Simulation summary

With DFT (LDA), we obtain for H on the N site in trigonal molybdenum mononitride (#156) (1 in every 18 substituted) a density of states within about 0.4 eV of the Fermi energy of 0.489 states/eV per atom. Calculations on cubic Ra2CaPtO6 (#225) with optB86b-vdW yield a density of states within about 0.4 eV of the Fermi energy of 0.653 states/eV per atom. Calculations on a neutral Si-on-Sn antisite (site 4 of 4) in Si3GeSn2 (P3m1) (36-atom cell) with DFT-PBEsol yield a density of states within about 0.4 eV of the Fermi energy of 0.195 states/eV per atom. Calculations on Cr substituting for Mo in Nb4MoSi3 (C2/c) (1 in 4) with DFT-HSE06 yield a density of states within about 0.4 eV of the Fermi energy of 0.460 states/eV per atom.